Simulation summary

strontium ruthenium iron sulfide Sr3RuFe2S9 [P-3m1, no. 164]
functional: PBEsol
mean atomic volume: 20 Å^3/atom

La-Al-In compound La4Al3In [C2/m, no. 12]
functional: HSE06
mean atomic volume: 28 Å^3/atom

strontium manganese zinc antimonide SrMnZnSb [P4/nmm, no. 129]
functional: MACE-MPA-0 (machine-learned potential)
remark: not the ground state; doubtful: it relaxed to a cell whose proportions differ from the given one's by over 8%
mean atomic volume: 26 Å^3/atom

ZrSeTe [I212121, no. 24], -0.5% uniaxial strain parallel to [010]
functional: PBEsol
mean atomic volume: 34 Å^3/atom